DFT (PBEsol) predicts that an In dopant on a Si site in Y4SiPTe2 (space group P2/m) (substitution level 1/4) has a density of states within about 0.4 eV of the Fermi level of 0.323 states/eV per atom.

r2SCAN meta-GGA gives a Pb dopant on a Bi site (site 2 of 2) in InBi2ScO6 (space group R3) (substitution level 1/8) a substitution energy of 1.08 eV.

r2SCAN meta-GGA predicts that Ta substituting for Ti in TiWCoPt (space group Pmmm) (1 in 8) has a density of states within about 0.4 eV of the Fermi level of 0.787 states/eV per atom.

HSE12 gives MgSnF6 (space group R-3) a computed band gap of 8.39 eV.

DFT (PBEsol) gives Mg6ZnO7 (space group I4/mmm) a bulk modulus of 165 GPa.

MACE-MPA-0+D3(BJ) (machine-learned potential) gives a Cd dopant on a Ta site (3-fold site) in hexagonal perovskite Ta4Ba5O15 (substitution level 1/4) a substitution energy of 10.73 eV.

r2SCAN meta-GGA predicts that a (001)-oriented PtGeSb surface (space group P2_1/c) (11.7 Å thick film) has a work function of 4.66 eV.

DFT (PBEsol) gives a vanadium dopant on a Hf site in Zr6HfSc (space group Amm2) (substitution level 1/4) a substitution energy of 1.07 eV.